Simulation summary

With HISS, we obtain for a (010)-oriented surface of monoclinic Cd1 Pb3 Sn1 Te5 in Cm, monoclinic (slab thickness = 9.0 Å) a valence band maximum below the vacuum level of 5.27 eV.
With HSE06, we obtain for orthorhombic Ir1 La1 Zn1 in Imma, orthorhombic a V/N of 19.3 Å³ per atom.
Calculations on ScZrGa4 in Imm2 with HSE12 yield a mean density of states in a window of roughly ±0.2 eV centred on EF of 0.275 states/eV per atom.
Calculations on Ru_Ga (site 2 of 2) in monoclinic Ca1 Ga4 O7 in C2/c, monoclinic (substitution level 1/16) with PBEsol yield a substitution energy E_sub of 5.37 eV.